DFT results

Q: What does r2SCAN give for monoclinic Ag₉Cu (C2/m, #12) (+2% uniaxial strain along [001])?
A: The longest Ag–neighbour distance in the first coordination sphere is 3.102 Å and the strain averaged over the two transverse directions is -0.774 %.

Q: What does HSE06 give for Rb2K2AgAuP2 (Pm) (-1.5% biaxial strain in the (010) plane)?
A: The longest Ag–neighbour distance in the first coordination sphere is 2.447 Å and the (010) out-of-plane strain is 1.456 %.

Task: estimate the r2SCAN result for monoclinic Ag₂ZnSiO₄ (Pc, #7) (+0.5% biaxial strain in the (010) plane).
Answer: longest Ag–neighbour distance in the first coordination sphere 2.526 Å

Task: estimate the r2SCAN result for orthorhombic Ag₂GeSTe₂ (Cmc2₁, #36) (-1.6% uniaxial strain along [100]).
Answer: longest Ag–neighbour distance in the first coordination sphere 2.864 Å and strain averaged over the two transverse directions 0.580 %

Task: estimate the HSE06 result for monoclinic Ag₅Se₂Cl (C2/m, #12) (+0.8% biaxial strain in the (001) plane).
Answer: longest Ag–neighbour distance in the first coordination sphere 3.479 Å and (001) out-of-plane strain -1.209 %

Q: What does HSE06 give for triclinic Ag₂CdZn₃Ga₂S₈ (P1, #1) (at 4 GPa)?
A: The longest Ag–neighbour distance in the first coordination sphere is 2.524 Å and the volumetric strain is -5.007 %.

Task: estimate the PBEsol result for orthorhombic AgFeSnSe₄ (Imma, #74).
Answer: longest Ag–neighbour distance in the first coordination sphere 2.603 Å

Q: What does PBEsol give for triclinic Co₉AgCu₂ (P1̄, #2) (-1% biaxial strain in the (001) plane)?
A: The longest Ag–neighbour distance in the first coordination sphere is 2.578 Å and the (001) out-of-plane strain is 1.162 %.